Simulation summary

Formula, Case, Functional, Remark, Result
solid Pt(cod)(C4F9)2 (C4F9 has SMILES F[C-](F)C(F)(F)C(F)(F)C(F)(F)F), P-1 molecular crystal with 4 formula units in the primitive unit cell, r2SCAN-D4//rev-vdW-DF2, the same calculation in rev-vdW-DF2 missed its lab check on differences between like compounds, "static sublimation energy without vibrational contributions 125.1 kJ mol⁻¹; molar enthalpy of sublimation at T = 298 K, taken as the electronic sublimation energy minus 2RT 120.1 kJ mol⁻¹; D4 dispersion correction to the static sublimation energy 71.8 kJ mol⁻¹"
solid Er(bipy)(C8H4F3O3)3 (C8H4F3O3 has SMILES O=C(C=C([O-])C(F)(F)F)c1ccco1), "ordered model of a disordered molecular solid, P21/c symmetry, primitive-cell Z = 4", r2SCAN+rVV10//rev-vdW-DF2, the same calculation in rev-vdW-DF2 missed its lab check on differences between like compounds, "static sublimation energy without vibrational contributions 267.9 kJ mol⁻¹; molar enthalpy of sublimation at T = 298 K, taken as the electronic sublimation energy minus 2RT 263.0 kJ mol⁻¹"